Calculated properties

DFT-r2SCAN gives BP (space group F-43m) doped with C to 1.3×10²¹ cm⁻³ (3.12% substitution of P) (periodically doped with neutral impurities, r2SCAN cell parameters from before doping, excluding SOC) (remark: not checked against measurements) a scattering potential of the dopant for valence band holes (product of cell volume and r.m.s. matrix element, wave vector change 0.69 Å⁻¹, 0.43 eV from the band edge) of 23 eV Å³.
DD-RSH-CAM predicts that a zinc interstitial in ordered Ga0.25Al0.75P [P-43m] (alloy with ordered site occupancies) (remark: a lower state may be missing; the guest may have taken a host atom's site; this method missed its lab check) has an ε(2+/0) − Ev of 1.57 eV and an Ec − ε(2+/0) of 0.89 eV.
HSE06 on r2SCAN geometries predicts that a Zn atom (bonded to 6 O; 3.80 Å from the defect) at an O vacancy holding one H (charge +1; as H on metal; the missing O was bonded to 1 In and 3 Zn; nearest metals Zn at 2.0 Å, In at 2.2 Å, Zn at 2.3 Å, In at 3.0 Å and Zn at 3.1 Å) in amorphous In-Zn-O with In:Zn = 1:1 (remark: such values missed their lab check; a learned potential made the glass; includes a lasting rearrangement of the glass) has a C_Q(⁶⁷Zn) of 8.9 MHz.
rev-vdW-DF2 predicts that the surface reaction cyclo[C(CHCO)CHCHCHCH](ads) → cyclo[C(CH)CHCHCHCH](ads) + CO(ads) on Rh(100) (remark: not checked against measurements) has a ΔE of reaction with adsorbates at infinite separation of -0.50 eV.
r2SCAN molecular dynamics gives the recoil ejection of Br from the surface of bare p(2×2) buckled-dimer (100) surface of germanium modified by adding 1.6 bromine atoms per square nanometer (one trajectory with 3.845 eV imparted along the outward normal to the topmost atom, Br, held to the surface by 1 Br-Ge bond, 1.28 nm² surface cell at 0 K) a potential energy change at 17.36 fs of 0.66 eV, a potential energy change at 38.43 fs of 1.54 eV, a potential energy change at 64.27 fs of 2.26 eV, a potential energy change at 91.04 fs of 2.76 eV and a potential energy change at 133.04 fs of 3.04 eV.
LAK on r2SCAN geometries predicts that an O atom (bonded to 2 In and 1 Ga at 1.79 to 2.17 Å) (the lower in coupling of 2 such) in amorphous In-Ga-O with In:Ga = 1:2 (defect-free quenched configuration #3) (remark: such values missed their lab check; a learned potential made the glass) has a ¹⁷O quadrupolar coupling constant C_Q of -3.55 MHz.
PBEsol ΔSCF on r2SCAN+rVV10 geometries predicts that a surface Si atom (bonded to 4 Ni and Si, and to Pt of the adsorbate; 0.1 Å below the adsorbate-free surface's top heavy atom) beside reacted Pt(MeCp)Me3 (split into C2H6Pt (on Ni and Si), C6H7 (on Ni and Si) and CH3 (on Si)) on clean (010) face of orthorhombic NiSi (Pnma, shortest axis b) (coverage = 0.89/nm2) (remark: its lab check passed, but had no case like this; the thin slab distorts; the surface is metastable, as it has a lower form; other products may be lower) has a Si 2p3/2 core-level binding energy relative to EF (calibrated against one experimental peak) of 99.78 eV and a Si 2p3/2 binding energy shift relative to the substrate peak of 0.02 eV.
rev-vdW-DF2 gives interstitial C at the coincidence interface of Si-terminated CoSi2(111) with two sheets of graphene (1 solute per 1.10 nm², 3:7 surface-cell coincidence, twist 10.9°, graphene strain 0.1% and 0.1%) (remark: not checked against measurements; an idealized interface, with no sites tried inside the graphene; it's nearly two separate defects in one place) a segregation energy from its most stable form, which pushes one Co off its site into an interstice, in bulk CoSi2 (negative if bound) (most stable site) of -0.91 eV.
HSE06 ΔSCF on r2SCAN geometries predicts that the metal atom (of those within 4 Å) whose 1s level changes most at an O vacancy (charge +2) in In-Ga-Zn oxide (amorphous, 1:4:1 metal atomic ratio) (remark: not checked against measurements; a learned potential made the glass; most sites include a lasting rearrangement of the glass) has a 1σ scatter in ΔEB(Ga 2p) over 21 sites where the atom is Ga of 0.45 eV and a 1σ scatter in ΔEB(Zn 2p) over 8 sites where the atom is Zn of 0.42 eV.
r2SCAN+rVV10//rev-vdW-DF2 predicts that Er(iPr-guan)3 (solid) (molecular crystal, SG P-1, 2 f.u./primitive cell) (remark: the same calculation in rev-vdW-DF2 missed its lab check on differences between like compounds; melting and decomposition are ignored) has a base-10 logarithm of the vapor pressure in Pa at 25 °C of -8.9, a base-10 logarithm of the vapor pressure in Pa at 150 °C of -0.9, a base-10 logarithm of the vapor pressure in Pa at 200 °C of 1.1, a base-10 logarithm of the vapor pressure in Pa at 250 °C of 2.7 and a temperature giving 1 Torr saturation vapor pressure over the solid of 503 K.
DFT-r2SCAN gives the (211) face of SrF2 [Fm-3m] (fluorite structure, 15.4 Å thick slab, relaxed (1×1) surface cell, cleaved between atomic planes 1.18 Å apart, Sr/F-terminated on both sides) (remark: the clean faces are a reconstruction, which may need heat to form; may be a surface state) an ionisation potential (vacuum level minus highest occupied level) of 7.88 eV.
HSE06 on r2SCAN+rVV10 geometries predicts that cubic rocksalt (B1) GaN with zinc and germanium substituting 25% and 25% of the cations, respectively (unstressed, disorder represented by a single Ga24Zn12Ge12N48 quasirandom cell) (remark: not checked against measurements) has a valence band edge relative to the wurtzite VBM, with levels aligned at the anions of -0.36 eV and a shift of the conduction band minimum from its wurtzite-phase value, referenced to the anions of -0.78 eV.